MgTiO3 [P4mm], on the lattice of MgHfO3 / DFT-LDA / static k value: 16 [measured: unstrained MgTiO3 (R-3): static permittivity = 17]
2H-silicon carbide, biaxially strained by +1% in the (0001) plane / DFT (PBEsol) / static k value: 11 [measured: unstrained SiC (cubic): static permittivity = 9.72 (298 K, from infrared)]
GeSi3O8 [#71], biaxially strained by +1.5% in the (001) plane / DFT (PBEsol) / static k value: 12
MgZnO2 [P3m1], at 6 GPa / DFT (PBEsol) / static k value: 7
Al3GaAs4 [#215], biaxially strained by -2.25% in the (111) plane / DFT (PBEsol) (remark: doubtful) / static k value: 12
zinc-blende aluminum antimonide, uniaxial strain ∥ [110]: -0.8% / r2SCAN meta-GGA / static k value: 11 [measured: unstrained AlSb (F-43m): static permittivity = 11 (300 K)]
tin dioxide [#152] / DFT-LDA / static k value: 10 [measured: SnO2 (P42/mnm): static permittivity = 9 (ceramic)]
MgCdTe2 [#160] / DFT (PBE) (remark: doubtful) / static k value: 10
TiPtSi [#216], biaxially strained by -2.4% in the (001) plane / DFT (PBE) / static k value: 23
rock-salt barium selenide / DFT (PBEsol) / static k value: 14 [measured: static permittivity = 10.7]
NaGe2N3 [#36], uniaxial strain ∥ [010]: -0.75% / DFT (PBE) / static k value: 10
ilmenite-type zinc metatitanate [#148] / r2SCAN meta-GGA / static k value: 24 [measured: static permittivity = 20 (at 1 MHz)]
wurtzite gallium nitride [#186] / DFT (PBEsol) / static k value: 10 [measured: static permittivity = 9 (300 K)]
sodium orthovanadate [#121], biaxially strained by +2.4% in the (001) plane / r2SCAN meta-GGA / static k value: 5
Zr3Sn3N8 [Imm2] / DFT (PBE) (remark: doubtful) / static k value: 39
t-zirconia, uniaxial strain ∥ [110]: +1.2% / DFT (PBEsol) / static k value: 57 [measured: unstrained ZrO2 (tetragonal, P42/nmc): static permittivity = 26 (ceramic, 298 K, at 100 kHz)]
Na4Mg2SeS3 [#42] / DFT (PBEsol) / static k value: 7
GeSi2N4 [#6] / DFT (PBE) / static k value: 9
cubic perovskite barium zirconate / DFT-LDA / static k value: 60 [measured: static permittivity = 40 (perovskite, ceramic)]
Al4P3As [Amm2] / DFT (PBE) / static k value: 11
Sn2SiGeO8 [Immm], +2% biaxial strain in the (001) plane / DFT (PBE) (remark: doubtful) / static k value: 16
double perovskite barium zinc tungstate / DFT (PBEsol) / static k value: 30 [measured: static permittivity = 29.1 (ceramic, at 6.8 GHz, sintered at 1330 C)]
Ge3SiO8 [#148], biaxially strained by +1.2% in the (0001) plane / DFT (PBEsol) / static k value: 20
magnesite (magnesium carbonate) [#167], uniaxial ε_[11-20] = +3.6%, ε⊥ = 0 / DFT (PBE) / static k value: 8 [measured: unstrained MgCO3 (R-3c): static permittivity = 8.1 (298 K)]